DFT results

With rev-vdW-DF2, we obtain for ScBi5Ga2O2 in I4/mmm (remark: doubtful: it includes the strain energy of another functional's geometry) an E_form of -0.46 eV per atom.

Calculations on Ta2VMo2 in R-3m with SCAN+rVV10 yield an E_form of -0.11 eV per atom.

Calculations on Zr2ScAl9 in #164 with DFT (PBEsol) yield an E_form of -0.48 eV per atom.

Calculations on LiGaSeS in #24 with r2SCAN meta-GGA yield an E_form of -1.13 eV per atom.

Calculations on K4AgCl5 in #166 with HSE06 hybrid DFT yield an E_form of -1.77 eV per atom.

With DFT (PBEsol), we obtain for TaWIr10 in #12 an E_form of -0.32 eV per atom.

With r2SCAN meta-GGA, we obtain for SrYAlGa3 in R3m an E_form of -0.48 eV per atom.

Calculations on Ti5Sn in Cmmm with DFT-LDA (remark: doubtful: it includes the strain energy of another functional's geometry) yield an E_form of -0.20 eV per atom.

With rMS-RPBEl, we obtain for CaY2Ru in #123 an E_form of -0.18 eV per atom.

With r2SCAN meta-GGA, we obtain for Ag4Co in #87 an E_form of 0.25 eV per atom.

Calculations on TiCo4Cu3 in #139 with r2SCAN meta-GGA (remark: doubtful) yield an E_form of 0.00 eV per atom.

Calculations on VAsP in #12 with DFT (PBEsol) yield an E_form of -0.55 eV per atom.

With DFT (PBEsol), we obtain for K3Na3H4F2 in #8 an E_form of -1.00 eV per atom.

With DFT-LDA, we obtain for BaMgGaSn2 in I-4m2 an E_form of -0.48 eV per atom.

With MS1, we obtain for Li4MgN2 in R-3m an E_form of -0.40 eV per atom.

With RPA@r2SCAN, we obtain for ZnB2GeO6 in R-3 an E_form of -2.22 eV per atom.

Calculations on FrPtF6 in #166 with SCAN (remark: doubtful: it includes the strain energy of another functional's geometry) yield an E_form of -1.93 eV per atom.

Calculations on TaNbMn in #46 with r2SCAN meta-GGA yield an E_form of 0.15 eV per atom.

Calculations on Ti3Ir2Ge3 in P-62m with DFT (PBEsol) yield an E_form of -0.68 eV per atom.

With MS2, we obtain for La2AgCu3 in #25 (remark: doubtful: it includes the strain energy of another functional's geometry) an E_form of -0.17 eV per atom.

With r2SCAN+D3(BJ), we obtain for CdIn2Te2Se2 in #5 an E_form of -0.59 eV per atom.

With MACE-MPA-0 (machine-learned potential), we obtain for BaHfSb2O8 in C2/m an E_form of -2.26 eV per atom.

With r2SCAN+rVV10, we obtain for InPS3 in #36 (remark: doubtful: it includes the strain energy of another functional's geometry) an E_form of -0.42 eV per atom.

Calculations on Pd2NiGa in #123 with PET-OMat-S (machine-learned potential) yield an E_form of -0.39 eV per atom.

Calculations on YCuAl in #189 with r2SCAN meta-GGA yield an E_form of -0.50 eV per atom.

With r2SCAN meta-GGA, we obtain for SnCd5S2Te4 in #8 an E_form of -0.45 eV per atom.

With r2SCAN meta-GGA, we obtain for GaScIn2N4 in Cmmm an E_form of -0.47 eV per atom.

With PET-OMAD-S (machine-learned potential), we obtain for Ta4Nb2V in #65 an E_form of 0.09 eV per atom.

Calculations on ZrCu2Ge2 in #139 with MACE-MPA-0 (machine-learned potential) yield an E_form of -0.31 eV per atom.

With MACE-MPA-0 (machine-learned potential), we obtain for MgLa3Y2 in #123 an E_form of -0.01 eV per atom.

With r2SCAN meta-GGA, we obtain for In6GaNAs6 in #160 an E_form of -0.17 eV per atom.

Calculations on K4SnPbSe2Te2 in #6 with DFT (PBEsol) yield an E_form of -0.81 eV per atom.